YLuN2 (space group P-3m1) (biaxially strained by +1.2% in the (0001) plane) was studied in HSE06, where its strain along the (0001) plane normal equals -0.528 %.